Ga2O3 in the amorphous state, O atom (bonded to 3 Ga; 3.53 Å from the defect) at interstitial H (charge +1; as a hydroxyl; nearest metals Ga at 2.3 Å, Ga at 2.3 Å, Ga at 2.5 Å, Ga at 2.5 Å and Ga at 3.1 Å); DFT-r2SCAN (remark: such values missed their lab check; a learned potential made the glass); quadrupole coupling C_Q of ¹⁷O: 4.84 MHz; field-gradient asymmetry η: 0.31
InAl3P4 (P-43m), Br on P's site, an ordered alloy; r2SCAN with HSE06 band edges (remark: a further charge may be stable); highest stable charge: 2 e; lowest stable charge: 0.00 e
amorphous Si2N2O surface with 1.7 NH2/nm², 3.4 OH/nm² and 3.4 NH/nm², etch step (*O)Si(OH)3 + H2O(g) + H2O(g) → *OH + H2O(g) + Si(OH)4(g) (H2O breaking the last Si-O back bond, with a second H2O as the proton's relay; once the site has reacted with 2 H2O), at the silicon atom originally bound to oxygen at 1.62, 1.63, 1.63 and 1.68 Å, with the 1.68 Å bond being cleaved, 1.18 nm² slab model; rev-vdW-DF2//r2SCAN+rVV10 (remark: not checked against measurements; one patch of a glass that a learned potential made; one site of one small amorphous model; the surface is metastable, as it has a lower form); co-adsorption energy of both molecules before reaction (negative if bound): -1.42 eV
bare Si0.5Ge0.5(100) slab with surface dimers buckled in a p(2 × 2) pattern, C atom (bonded to 3 H and Si; one of 2 alike) of intact adsorbed SiMe2(NMe2)2, coverage 0.82 × 10¹⁴ cm⁻²; r2SCAN ΔSCF on r2SCAN+rVV10 geometries (remark: not checked against measurements; one random arrangement of the alloy; at best metastable, as a reacted form is lower); core-level C 1s binding-energy shift (relative to C bonded to 3 H and Si in gaseous SiMe2(NMe2)2): -0.11 eV; initial-state part of the C 1s shift (relative to C bonded to 3 H and Si in gaseous SiMe2(NMe2)2): 1.59 eV; final-state (screening) part of the C 1s shift (relative to C bonded to 3 H and Si in gaseous SiMe2(NMe2)2): -1.70 eV
diffusion of the pair of substitutional Cl and a vacancy on N sites along the Σ7 (21-30) twin boundary in WC-type TaN; RPBE (remark: not checked against measurements; not relaxed in its magnetic state); migration barrier in the easiest direction minus the bulk's: -0.13 eV; migration barrier in the easiest direction minus the bulk's, plus the segregation energy: -5.08 eV
decomposition of surface-bound CH3C(O)2CHC(CH2)O to surface-bound CH3C(O)2CHC(CH)O and hydrogen adatom on Ir(100); harmonic transition-state theory on r2SCAN+rVV10//rev-vdW-DF2 (remark: the same calculation in rev-vdW-DF2 missed its lab check on barriers); log10 of the forward rate constant in s⁻¹ (200 °C): 7.3; log10 of the forward rate constant in s⁻¹ (300 °C): 8.3; log10 of the forward rate constant in s⁻¹ (400 °C): 9.1; log10 of the backward rate constant in s⁻¹ (300 °C, per site at unit coverages): 6.6
interstitial H near the interface of HfO2 on In-terminated InP(001), 4.3 Å into the amorphous HfO2 from interface 1, the upper cation-terminated (001) face of InP against HfO2, bonded to 1 O at charge +1, bonded to 3 Hf at charge -1; DFT-r2SCAN (remark: one site in one model; one charge is only metastable; includes a wider rearrangement of the stack; its depth differs with its charge; the same calculation in HSE06 missed its lab check); transition level above valence band of InP (+1/-1): 1.71 eV
gaseous GaH(AsH3), name: (arsine)hydridogallium; binary-encounter-Bethe (BEB) theory on G0W0 levels//ωB97X-D3(BJ) (remark: not checked against measurements); electron-impact ionization rate coefficient (Maxwellian electrons, kT = 2 eV): 8.6e-16 m³/s; electron-impact ionization rate coefficient (Maxwellian electrons, kT = 3 eV): 4.8e-15 m³/s; electron-impact ionization rate coefficient (Maxwellian electrons, kT = 5 eV): 2.3e-14 m³/s; electron-impact ionization rate coefficient (Maxwellian electrons, kT = 10 eV): 9.2e-14 m³/s
a 2-atom Re cluster on bare GaAs(110); r2SCAN+rVV10 (remark: this method missed its lab check; reactions weren't searched for, so a lower one may exist); energy of a form that breaks surface bonds, relative to the lowest intact form: -1.05 eV
H interstitial near the HfO2–Ge(001) interface, 0.2 Å into the Ge from interface 1, the upper (001) face of Ge against HfO2, bonded to 1 O at charge +1, bonded to 1 O at charge -1; DFT-HSE06 (remark: one site in one model; includes a wider rearrangement of the stack; its rebonding leaves an atom further out short of a bond; the H stays a proton, with its electrons on the stack's own atoms; this method missed its lab check); effective correlation energy U (charge 0): -4.05 eV
orthorhombic IrSi (iridium monosilicide) (Pnma, no. 62), Sb diffusing by the vacancy mechanism, at a Si lattice site with a paired Si vacancy, cell axes ordered b < a < c; PBEsol on r2SCAN geometries (remark: the same calculation in r2SCAN missed its lab check; an upper bound); activation energy of diffusion at a fixed vacancy concentration: 1.12 eV
Mo((CH3)3CN)2Cl2 adsorbed on Mo(110) precovered with 14.3 Al per nm², 1.75 nm² cell; RPBE//rev-vdW-DF2 (remark: the same calculation in rev-vdW-DF2 missed its lab check on clean surfaces; an adsorbed state may be short-lived; it may split as it lands; the clean surface was searched harder than the layer); change in adsorption energy from the clean surface (positive if weaker): 2.25 eV
clean Ge(100)-p(2×2) surface with asymmetric dimers, surface Ge atom (bonded to 4 Ge, and to Al of the adsorbate; 1.6 Å below the adsorbate-free surface's top heavy atom) beside intact adsorbed AlMe3, coverage 0.78 × 10¹⁴ cm⁻²; PBEsol ΔSCF on r2SCAN+rVV10 geometries (remark: its lab check passed, but had no case like this; a 3p hole stands in for the 3d one; at best metastable, as a reacted form is lower); core-level Ge 3d5/2 binding energy (from the vacuum level of the adsorbate-free surface, calibrated to one measured line): 34.00 eV; core-level Ge 3d5/2 binding-energy shift (relative to the substrate's own line): 0.18 eV
diamond cubic silicon, N-C pair (N_i–C_Si), N↑ − N↓ equivalent to 0 μB at q = +1 and 1 μB at q = 0; DD-r2SCAN (remark: the carrier changes its orbital on the way; such barriers missed their lab check, and real ones can be far lower); Marcus capture barrier (hole capture at charge 0): 0.03 eV
fluorinated bixbyite Y2O3(111) with 3.1 bridging F per nm², recoil ejection of O from the surface, one trajectory with 10.79 eV imparted along the outward normal to O lying 0.55 Å below the uppermost atom and held to the surface by 3 O-Y bonds, 1.94 nm² surface cell at 0 K; r2SCAN molecular dynamics; kinetic energy of the O along the normal (at 48.38 fs): 1.89 eV; kinetic energy of the O along the normal (at 59.63 fs): 1.58 eV; kinetic energy of the O along the normal (at 71.72 fs): 1.38 eV
a-In-Zn-O (In:Zn = 1:3) containing an O_i defect, site mean, EF set to the CBM, μ = ½E(O2); HSE06 (relaxed in HSE06) (remark: a learned potential made the glass; not checked against measurements, and a related check on crystals missed); formation energy (charge -2): -0.35 eV
CH2CHC adsorbed on Al-terminated D023-ZrAl3(110); optB88-vdW//rev-vdW-DF2 (remark: the same calculation in rev-vdW-DF2 missed its lab check); formation energy (against CH4(g) and H2(g)): 3.10 eV
silyl-transfer reaction VCl4 + SiHCl3 → V(SiCl3)Cl3 + HCl in the gas phase; PW6B95-D3(BJ)//ωB97X-D3(BJ) (remark: not checked against measurements; spin-contaminated); activation enthalpy at 298 K (from separated reactants, doublet path): 166.2 kJ/mol
an extra H atom in amorphous Ta50C25N25, in one cell, at the highest saddle of the easiest endless path, with nearby atoms Ta 1.80, Ta 1.84, C 1.85, Ta 2.19, Ta 2.25 Å away, without zero-point energy; PBEsol on rescaled r2SCAN geometries (remark: not checked against measurements; a cell of the glass isn't fully settled; the settled glass's own saddles weren't calculated, which makes the barrier unsure; for H in metallic glasses such barriers are mostly above the measured ones; a learned potential made the glass); activation energy of permeation (per atom, from H2 gas): 0.76 eV; activation energy of diffusion: 1.44 eV
amorphous In2O3, In atom (with a share of the trapped electrons; neighbours O at 2.15, 2.23, 2.26, 2.29 and 2.33 Å; nearest metal In at 3.05 Å; 2.22 Å from the defect) at an O vacancy holding one H (charge -1; as H on metal; the missing O was bonded to 4 In; nearest metals In at 1.9 Å, In at 2.2 Å, In at 2.4 Å, In at 2.4 Å and In at 3.4 Å); HSE06 ΔSCF on r2SCAN geometries (remark: not checked against measurements; a learned potential made the glass; it may ionize in a larger cell; metals trap two of the electrons, and in HSE06 such forms are almost never as stable as charge +1; includes a lasting rearrangement of the glass; without the cell's charged background, about 0.2 eV higher per unit of positive charge); core-level In 3d binding-energy shift (relative to its element's mean in the defect-free film): -0.78 eV
wurtzite gallium nitride (P63mc, no. 186), Mg-Be pair (Mg_Ga–Be_Ga), N↑ − N↓ equivalent to 0 μB at q = 0 and 1 μB at q = -1; HISS (remark: one charge is never the lowest (negative U); the spin is unsure; one vibration describes it poorly; from an extrapolated curve; such values missed their lab check); Huang Rhys factor (charge 0, from the geometry of charge -1): 25; Huang Rhys factor (charge -1, from the geometry of charge 0): 72
SiH3(NiPr2)/r-TiO2(110) (clean), 0.87 intact molecules per nm²; r2SCAN+rVV10 (remark: at best metastable, as a reacted form is lower in r2SCAN+rVV10); shortest bond from adsorbate H to surface Ti: 2.02 Å; largest change in Si-H bond length on adsorption: 0.033 Å; largest change in Si-N bond length on adsorption: -0.017 Å
non-crystalline In-Zn oxide of metal composition In:Zn = 5:1, O atom (bonded to 4 In; 3.05 Å from the defect) at an O vacancy (charge 0; the missing O was bonded to 3 In; nearest metals In at 1.6 Å, In at 1.7 Å, In at 2.0 Å and In at 3.8 Å); DFT-r2SCAN (remark: not checked against measurements; a learned potential made the glass; with the core hole its sign may differ); initial-state O 1s binding-energy shift (relative to its element's mean in the defect-free film): 0.10 eV; initial-state O 1s binding-energy shift (relative to the same atom without the defect): 0.10 eV
amorphous In-Ga-Zn oxide (In:Ga:Zn = 2:1:1), In atom (with a share of the trapped electrons; neighbours O at 2.16, 2.24, 2.26 and 2.27 Å; nearest metal In at 2.87 Å; 1.71 Å from the defect) at an O vacancy with one H 2.6 Å away (charge -1; as H on metal; the missing O was bonded to 3 In; the metals nearest to the vacant site are In at 1.7 Å, In at 1.8 Å, In at 2.3 Å, In at 3.1 Å and Ga at 3.4 Å); DFT-r2SCAN (remark: such values missed their lab check, which had only other elements; a learned potential made the glass; it may ionize in a larger cell; metals trap two of the electrons, and in HSE06 such forms are almost never as stable as charge +1); quadrupole coupling C_Q of ¹¹⁵In: -258 MHz; field-gradient asymmetry η: 0.21